Calculated properties

We ran DFT (PBEsol) on the neutral La vacancy (14-fold site) in La3Ir4P4 (space group Immm, No. 71) (33 atoms per supercell, pure elements as reference) and found that its formation energy is 4.73 eV. We ran BEEF-vdW on Fe substituting for Mn in TiW2Mn (space group F-43m) (1 in 8) (remark: doubtful: it includes the strain energy of another functional's geometry) and found that its substitutional energy is 0.16 eV. We ran PET-OMAD-S (machine-learned potential) on CdZnPbGeAs4 (space group I-4, No. 82) and found that its θ_D from elastic constants is 223.1 K. When the (001) surface of Ti4Nb2Mo (space group P-1) (12.1 Å film) is calculated with r2SCAN meta-GGA, the electron work function is 3.89 eV.